According to r²SCAN+rVV10, the etch step (*O)2ZrF2 + HCl(g) → (*O)ZrClF2···*OH (HCl adding across the Zr-O back bond; once the site has reacted with 1 HF; Zr in place of the reacting Si atom; the site also has a dative bond to *OH) on α-cristobalite SiO2(101) with 4.9 single silanols per nm² (1.63 nm² cell) has a HOMO level of the slab before the etch step (E_vac = 0) of -8.29 eV, a LUMO level of the slab before the etch step (E_vac = 0) of -2.11 eV and a change in outward dipole moment per cell from the initial surface to the transition state of -0.05 e Å. According to r²SCAN+rVV10, the etch step (*Si)GeF3 → *SiF + GeF2(g) (GeF2 leaving) on Si(111), with one H on each top Si atom (1.15 nm² cell) (remark: its k-points omit Γ, so the gap may be too wide) has a HOMO level of the slab before the etch step (E_vac = 0) of -5.98 eV and a LUMO level of the slab before the etch step (E_vac = 0) of -4.55 eV.